Computed values

PBEsol+DMFT run on TiAl2 (I41/amd), +0.75% biaxial strain in the (001) plane finished: largest persistent d-electron local moment in the paramagnet = 0.090 μ_B, maximum short-time (τ = 0) d-shell moment = 1.650 μ_B, quasiparticle mass enhancement 1/Z = 1.149
DFT (PBEsol) run on ZrNi2In3 (P6/mmm, hexagonal) finished: density of states within about 0.2 eV of the Fermi energy = 0.509 states/eV per atom